Zr2RuGe2 (C2/m) / r2SCAN / 4d orbital population per Zr atom (occupied states) 3.0 / Zr 4d-band center vs. EF (occupied states) -2.20 eV / 4d orbital population per Ru atom (occupied states) 7.4 / Ru 4d-band center vs. EF (occupied states) -2.66 eV / 4s orbital population per Ge atom (occupied states) 1.3 / Ge 4s-band center vs. EF (occupied states) -9.43 eV
monoclinic C₁₀H₁₀N₂O₂ (P2₁/c) / r²SCAN+rVV10 / 2p orbital population per C atom (occupied states) 2.6 / band center ε_2p − E_VBM of occupied C states -5.48 eV / 1s orbital population per H atom (occupied states) 0.6 / band center ε_1s − E_VBM of occupied H states -6.71 eV / 2p orbital population per O atom (occupied states) 4.7 / band center ε_2p − E_VBM of occupied O states -4.99 eV
monoclinic Li₄GaIrO₆ (C2) / r2SCAN / 4s orbital population per Ga atom (occupied states) 0.5 / band center ε_4s − E_VBM of occupied Ga states -6.53 eV / 4p orbital population per Ga atom (occupied states) 0.7 / band center ε_4p − E_VBM of occupied Ga states -5.19 eV / 5d orbital population per Ir atom (occupied states) 6.4 / band center ε_5d − E_VBM of occupied Ir states -4.47 eV
triclinic FeSn₂V₃(PO₄)₆ (P1) / r²SCAN+U / 3d orbital population per Fe atom (occupied states) 5.6 / band center ε_3d − E_VBM of occupied Fe states -7.12 eV / 5s orbital population per Sn atom (occupied states) 1.8 / band center ε_5s − E_VBM of occupied Sn states -4.12 eV / 5p orbital population per Sn atom (occupied states) 0.9 / band center ε_5p − E_VBM of occupied Sn states -4.27 eV